DFT results

compound; space group; case; method; strain normal to the (0001) plane [%]
Ti2CN; R-3m, #166; +3% biaxial strain parallel to (0001); GGA-PBEsol; -1.653